Calculated properties

Formula; Case; Theory; Remark; Result
α-GaN; defect pair of a nitrogen interstitial and scandium substituting for gallium (N_i–Sc_Ga), charge 0, spin 1/2, about C1 symmetry, nucleus: Ga with 4 N at 1.93 to 1.96 Å, 4.48 Å from the atom with the most spin; PBEsol on HSE06 geometries; -; "⁶⁹Ga nuclear quadrupole coupling eQV_zz/h 5.15 MHz; N↑ − N↓ in the atom's Voronoi cell 0.003 electrons"
beta-Ga2O3; rhodium substituting for gallium (Rh_Ga), charge +1, spin 1/2, on the Ga site with 6 O at a mean 2.00 Å, about Cs symmetry, nucleus: Ga with 4 O at 1.82 to 1.88 Å, 3.36 Å from the atom with the most spin, mean of 2 alike; DFT-HSE06; the sign means little, as η is near 1; "⁶⁹Ga nuclear quadrupole coupling eQV_zz/h 22.1 MHz; EFG asymmetry parameter η 0.95"